Formula  Space group  Case  Functional  Remark  Ionization potential [eV]
CdHg4SSe4(100) surface  I-4m2  8.6 Å film  HSE06  -  5.96
RbNa4I5  C2/m  (110) surface, 8.8 Å film  HSE06  -  6.53
In4N5Sc  -  slab cut parallel to the (100) plane, about 7 Å thick ({310} on the underlying cubic axes), with Al for the outermost In  HSE06  -  5.37
In4S3Se3(100) surface  C2  19.6 Å film  r2SCAN  -  6.15
BaPZn  -  slab cut parallel to the (010) plane, about 12 Å thick (on the ordered crystal's own axes), with Cd for the outermost Zn  PBEsol  -  3.06
FGaMoO4(100) surface  P4/nmm  16.9 Å film  HSE06  -  9.16
ZrS2Br2  -  Sb substituting for S (site 1 of 2) in a sheet, 25% Sb  HSE06  doubtful  5.96
CaCdPH  P63mc  (11-20) surface, 10.5 Å film  BEEF-vdW  -  4.60
HfO2(100) surface  C2/m  7.7 Å film  r2SCAN  -  7.33
Na2O4RbSb(100) surface  I-42m  14.9 Å film  PBEsol  -  6.33
FHfS2Tl(010) surface  P21/m  5.5 Å film  HSE06  -  5.90
CdHg2S3(010) surface  Imm2  12.4 Å film  vdW-DF3-opt2  -  5.93